crystal, space group, functional, optical reflectivity R at 450 nm [%], optical reflectivity R at 550 nm [%], optical reflectivity R at 633 nm [%], optical reflectivity R at 650 nm [%]
W-Ni-Pd compound WNi₃Pd₂, #65, r2SCAN, 67, 68, 66, 65
Sr₂Zn₃GaGe₄ (strontium zinc gallium germanide), #115, r2SCAN, 54, 53, 55, 54
Sr2MgIn, Fm-3m, r2SCAN, 66, 65, 60, 60
Ca-Ag-In compound Ca₂Ag₂In, #71, r2SCAN, 63, 70, 71, 72
La₆O₅N, #12, r2SCAN, 8, 68, 76, 78
NiRuGe2, Pmc21, r2SCAN, 46, 48, 50, 50
Hf-Ag-Au compound HfAgAu₂, #59, r2SCAN, 49, 50, 58, 58
Sc-Rh-Cu compound Sc₅RhCu₄, #123, r2SCAN, 30, 37, 49, 51
ordered ScSb₀.₅P₀.₅, #194, r2SCAN, 49, 41, 39, 38
BaRh3Cu2, P6/mmm, r2SCAN, 56, 62, 68, 68
ScZnSb₂ (scandium zinc antimonide), #8, r2SCAN, 53, 57, 58, 58
CaLa₂Te₃ (calcium lanthanum telluride), #71, r²SCAN+rVV10, 17, 12, 18, 19
Ca-Y-Mg-Au compound CaYMg₂Au₄, #123, r2SCAN, 57, 74, 80, 81
ScCoAl, P-62m, r2SCAN, 57, 57, 53, 51
Nb-Ru-Ga compound Nb₂RuGa₃, #194, r2SCAN, 50, 51, 53, 54
CuAl, Pnma, r2SCAN, 67, 63, 63, 63
Ba₃Ca₂As₄ (barium calcium arsenide), #12, r²SCAN+rVV10, 36, 35, 33, 32
HfSnS₂ (hafnium tin sulfide), #166, r2SCAN, 30, 49, 48, 49
Y₅BiTe₅ (yttrium bismuth telluride), #12, r²SCAN+rVV10, 32, 27, 24, 23
CoPt5, P4/mmm, r2SCAN, 68, 72, 74, 74
Zr-Rh-Ga compound ZrRhGa, #62, r2SCAN, 49, 50, 53, 53
ZrP (zirconium monophosphide), #225, r2SCAN, 41, 35, 38, 41
Ta-W compound Ta₅W, #12, r2SCAN, 46, 43, 47, 49
Mg₂RhSi₂ (magnesium rhodium silicide), #127, r2SCAN, 47, 46, 48, 49
LaVSi (lanthanum vanadium silicide), #129, r2SCAN, 47, 45, 50, 51
Ba-Cu-Sn compound BaCu₂Sn₂, #129, r2SCAN, 42, 40, 55, 57
Nb6RhAl, Pm-3, r2SCAN, 65, 64, 68, 68
Mg-Pd-Au compound MgPd₃Au₂, #65, r2SCAN, 53, 58, 61, 61
SrCuZn3, Cmcm, r2SCAN, 74, 75, 75, 76
Sc₂ZrPtO (scandium zirconium platinum oxide), #123, r2SCAN, 47, 55, 48, 49
Ca₂Pt₂GaGe₃ (calcium platinum gallium germanide), #8, r2SCAN, 45, 46, 46, 46
HgTaS2, R-3m, r²SCAN+rVV10, 35, 40, 49, 49